Sc2SiO5 (Cmc2_1) by MACE-MPA-0 (machine-learned potential) → lowest zone-center optical phonon frequency (negative if imaginary) 96.85 1/cm
Zr3N2 (R-3m), under uniaxial strain of -2.4% in the [1-100] direction by r2SCAN → lowest zone-center optical phonon frequency (negative if imaginary) 115.3 1/cm